Computed values

Al2La (space group Fd-3m); RPBE + defect scattering theory (remark: not checked against measurements; this defect holds the excess only above a site fraction of about 3e-08 at 400 °C); Δρ<sub>0</sub> per at.% excess La, La_Al antisite-compensated, dilute limit: 53.4 uOhm cm